Simulation summary

Formula & Space group & System & Method & Calculated band gap [eV] \\
\hline
C₄H₉NO₄Se & Pc & biaxially strained by +1.6% in the (001) plane, cell otherwise fixed & DFT-LDA & 3.7 \\